Simulation summary

| Compound | Symmetry | System | experiment | Method | EA [eV] |
|---|---|---|---|---|---|
| rhombohedral CdZnTe2 (11-20) | R3m, #160 | 4.5 Å film | - | PW91 | 3.37 |
| rhombohedral Al2SeS | R3m, #160 | two-dimensional crystal, 1 layer | - | PBEsol | 4.06 |
| hexagonal WO2 | P63/mmc, #194 | two-dimensional crystal, 3 layers | - | PBE | 5.08 |
| monoclinic Pb6SSe2Te3 (010) | C2/m, #12 | 13.2 Å film | - | PBE | 3.92 |
| monoclinic In3GaP2As2 (010) | Cm, #8 | 6.2 Å film | - | PBEsol | 4.69 |
| GaAlPSb | - | (11-20) film, about 8 Å thick (on the ordered crystal's own axes) | - | r²SCAN | 3.83 |
| 2H-CuAlO2 | P63/mmc | (11-20) surface, 7.2 Å film | - | optB88-vdW | 3.49 |
| trigonal Al3P2As (11-20) | P3m1, #156 | 7.8 Å film | - | r²SCAN | 4.32 |
| TiO2 | Pnma | (010) surface, 5.6 Å film | TiO2 (phase not stated): electron affinity = 4.2 eV (approximate, solar cell photoanode) | PBEsol | 4.35 |
| orthorhombic GaAl2As3 (010) | Imm2, #44 | 12.2 Å film | - | SCAN | 4.06 |
| monoclinic YSc2AlN4 (010) | C2/m, #12 | 4.8 Å film | - | PBEsol | 2.74 |
| monoclinic GaAlAs2 (010) | Cm, #8 | 10.0 Å film | - | HSE06@PBE | 3.61 |